ScZrNiRu in Pmmm, No. 47
functional: r2SCAN
mean Bader effective charge Q_B of Sc: 1.52 e
mean Bader effective charge Q_B of Zr: 1.45 e
mean Bader effective charge Q_B of Ni: -1.25 e
mean Bader effective charge Q_B of Ru: -1.72 e